Compound  Symmetry  Method  Result
K2Po  Fm-3m  hybrid DFT (HSE06)  lattice constant a 8.386 Å; density 3.235 g cm⁻³; average nearest-neighbor distance 3.631 Å; minimum distance between any two atoms 3.631 Å
In3GaAl2Sb6  P2  DFT (r2SCAN)  lattice constant a 6.352 Å; b lattice parameter 6.378 Å; c-axis length 10.02 Å